Computed values

According to DFT (r2SCAN), monoclinic CsAu2F7 (space group Cc) has a total magnetic moment per atom of 0.00 μB/atom.
According to DFT (r2SCAN), hexagonal Rh2B3 (space group P63/mmc) has a total magnetic moment per atom of 0.00 μB/atom.
At the DFT (r2SCAN) level, cubic BeSc2S4 (space group Fd-3m) shows a total magnetic moment per atom of 0.00 μB/atom.
At the DFT (r2SCAN) level, cubic Hf3AuN (space group Pm-3m) shows a total magnetic moment per atom of 0.00 μB/atom.
According to r²SCAN+rVV10, hexagonal Rh2HgTe (space group P-6m2) has a total magnetic moment per atom of 0.00 μB/atom.
At the r²SCAN+rVV10 level, trigonal PbGe5Te6 (space group P3m1) shows a total magnetic moment per atom of 0.00 μB/atom.
At the r²SCAN+rVV10 level, tetragonal NaAgSe (space group P4/nmm) shows a total magnetic moment per atom of 0.00 μB/atom.
At the r²SCAN+rVV10 level, orthorhombic CsYHgTe3 (space group Cmcm) shows a total magnetic moment per atom of 0.00 μB/atom.
According to DFT (r2SCAN), rock-salt LiBr (space group Fm-3m) has a total magnetic moment per atom of 0.00 μB/atom.
At the DFT (r2SCAN) level, orthorhombic MoCoB (space group Pnma) shows a total magnetic moment per atom of 0.00 μB/atom.
At the DFT (r2SCAN) level, Li2PdO3 (space group C2/m) shows a total magnetic moment per atom of 0.00 μB/atom.
At the r²SCAN+rVV10 level, CsCuIn2S4 (space group P-4m2) shows a total magnetic moment per atom of 0.00 μB/atom.
According to r²SCAN+rVV10, rhombohedral CaHgO2 (space group R-3m) has a total magnetic moment per atom of 0.00 μB/atom.
At the DFT (r2SCAN) level, TlCuSn4Te5 (space group I-4) shows a total magnetic moment per atom of 0.00 μB/atom.
At the DFT (r2SCAN) level, tetragonal Pt2PdSi (space group I4/mcm) shows a total magnetic moment per atom of 0.00 μB/atom.
At the DFT-PBE level, cubic ZrCu4Sn (space group F-43m) shows a total magnetic moment per atom of 0.00 μB/atom.
At the DFT (r2SCAN) level, cubic Os4AlSi3 (space group Im-3m) shows a total magnetic moment per atom of 0.00 μB/atom.
At the r²SCAN+rVV10 level, triclinic NbOI2 (space group P-1) shows a total magnetic moment per atom of 0.00 μB/atom.
According to DFT (r2SCAN), orthorhombic RbLiMo3O10 (space group Pmma) has a total magnetic moment per atom of 0.00 μB/atom.
At the r²SCAN+D4 level, trigonal Cd3Ti4S8Cl6 (space group P-3) shows a total magnetic moment per atom of 0.00 μB/atom.
At the r²SCAN+rVV10 level, CaGeP2S6 (space group P21/c) shows a total magnetic moment per atom of 0.00 μB/atom.
According to DFT (r2SCAN), orthorhombic GeNbTe (space group Immm) has a total magnetic moment per atom of 0.00 μB/atom.
At the DFT (r2SCAN) level, trigonal NaAs3Te2 (space group P-3m1) shows a total magnetic moment per atom of 0.00 μB/atom.
At the DFT (r2SCAN) level, rhombohedral RbGeH3 (space group R3m) shows a total magnetic moment per atom of 0.00 μB/atom.